Task: estimate the DD-PBE0 on HSE06 geometries result for a missing arsenic atom (V_As) in zinc-blende GaAs (charge 0, spin 1/2, about Cs symmetry, nucleus: Ga with 3 As at 2.50 to 2.63 Å and 1 Ga at 2.90 Å, 3.59 Å from the atom with the most spin, mean of 2 alike) (remark: this charge is never the stable one; the isotropic part lacks core polarization).
Answer: ⁶⁹Ga isotropic hyperfine coupling 243 MHz and axial hyperfine coupling constant b of ⁶⁹Ga (with A∥ = a + 2b) 7.51 MHz

Q: What does ωB97M-V//r2SCAN+rVV10 give for the reaction [C4H9O3P]H* + MoO2Cl2 → [C4H9O3P]MoO2Cl* + HCl at a full inhibitor layer of butylphosphonic acid (bound by BuPO3H2 + OH* → PC4H10O3* + H2O; 3.4 per nm²) on a-TiO2 (4.1 OH/nm²) (1.46 nm² cell) (remark: not checked against measurements; from a constrained structure, not a true saddle; one patch of a glass that a learned potential made; the products lie above the transition state)?
A: The ΔE_TS (vs. separated reactants) is -0.32 eV.

Q: What does RPBE//rev-vdW-DF2 give for RhF6* + AlH3* → RhF5* + AlH3F* on RhAl(110) (Al/Rh termination) (remark: this method puts whole depositions too far uphill)?
A: The Δ_rE for separately adsorbed species is -4.17 eV.

Q: What does GGA-PBEsol give for the band of the Si-O stretch of OH bonded to Hf and Si (mixed with the motion of the slab's own bonds; one mode per cell) at the reacting site after the step O-HfCl3* + H2S → O-HfCl2(SH)* + HCl (earlier: HfCl4 binds at O-H and loses Cl as HCl) on low-cristobalite SiO2(101) (single-silanol coverage: 4.9 nm⁻²) (1.6 nm² cell) (remark: not checked against measurements; the product may have lower forms; rough, from few k-points)?
A: The absolute IR intensity A per cell (E ∥ surface, both directions summed) is 240 km/mol.

Q: What does harmonic transition-state theory on optB88-vdW//rev-vdW-DF2 give for dissociative splitting of H2(ads) to 2 H(ads) over Al-terminated RuAl (100) (remark: the same calculation in rev-vdW-DF2 missed its lab check on barriers)?
A: The log10 of the forward rate constant in s⁻¹ at 200 °C is 0.9, the log10 of the forward rate constant in s⁻¹ at 300 °C is 2.4, the log10 of the forward rate constant in s⁻¹ at 400 °C is 3.4, the log10 of the reverse rate constant in s⁻¹ at 300 °C, per site at unit coverages is 1.4 and the log10 of the reaction probability per incident gas molecule at 300 °C is -9.2.

Q: What does LAK on r2SCAN geometries give for an In atom (neighbours O at 2.06, 2.11, 2.12, 2.13 and 2.13 Å; nearest metal In at 3.19 Å; 3.07 Å from the defect) at interstitial H (charge 0; as H on metal; nearest metals Zn at 1.7 Å, In at 2.2 Å, Zn at 2.5 Å, Ga at 2.8 Å and In at 3.1 Å) in low-density amorphous InGaZnO4 (5.24 g/cm³) (remark: a learned potential made the glass; the structure isn't a minimum in HSE06; the isotropic part lacks core polarization; this form is never the stable one in HSE06)?
A: The Fermi contact term for ¹¹⁵In is -46.4 MHz, the principal hyperfine parameter A_ii of ¹¹⁵In (smallest in magnitude) is -45.6 MHz, the principal hyperfine parameter A_ii of ¹¹⁵In (second largest in magnitude) is -46.3 MHz and the ¹¹⁵In hyperfine interaction along the principal axis of strongest coupling is -47.5 MHz.

Q: What does transition-state theory on optB88-vdW//r2SCAN+rVV10 give for the reaction Mo(NtBu)2(NMe2)2 → Mo(NtBu)2(NMe2)* + NMe2* (Mo(NtBu)2(NMe2)2 = bis(tert-butylimido)bis(dimethylamido)molybdenum) at a full inhibitor layer of acetylacetone (enol) (bound by Hacac → C5H7O2* + ½ H2; 2.7 per nm²) on bare W(110) (1.48 nm² cell, gas at 10 Pa) (remark: not checked against measurements; from a constrained structure, not a true saddle; the final products' energy is unknown; with estimated vibrations)?
A: The log10(r_net / s⁻¹) per site at 150 °C, competing reactions neglected is -42.5, the log10(r_net / s⁻¹) per site at 250 °C, competing reactions neglected is -35.7 and the log10(r_net / s⁻¹) per site at 350 °C, competing reactions neglected is -31.0.

Task: estimate the GGA-PBEsol result for wurtzite-structure Al0.67Sc0.33N with 8.33% of its cation sites occupied by La ((0001) film at -3% biaxial strain, one quasi-random Al28Sc16La4N48 cell) (remark: the same calculation in r2SCAN+rVV10 missed its lab check).
Answer: kt2 (electromechanical coupling) 9.7 %